Simulation summary

According to revTPSS, Cl_S in cubic Li2S (Cl doping level: 12.5%) (remark: doubtful) has a total magnetic moment per cell of 0.191 μB and a maximum site-projected spin moment of 0.002 μB.